{"compound": "hexagonal MgYCu", "space_group": "P-62m", "system": "lutetium substituting for yttrium, dopant: Lu, 11.1%", "method": "HSE", "electronic density of states near the Fermi level (within about 0.4 eV) [states/eV per atom]": 0.705}
{"compound": "TiNbAl2", "space_group": "P4/mmm", "system": "neutral Nb vacancy, 32-atom cell", "method": "GGA-PBEsol", "electronic density of states near the Fermi level (within about 0.4 eV) [states/eV per atom]": 0.640}